Computed values

- cubic molybdenum (Im-3m, #229), Ti solute substituting for Mo at the screw dislocation with Burgers vector 1/2⟨111⟩, dislocation with b = 1/2⟨111⟩ lying along ⟨111⟩, defect–image distance 8.1 Å along the line: GGA-PBEsol d_NN(Ti) at the dislocation core 2.67 Å, q_Löwdin(Ti) at the dislocation core 0.28 e, lowest-energy site to core center distance 10.4 Å, excess Voronoi cell volume at its preferred segregation site in the solute-free core -0.2 %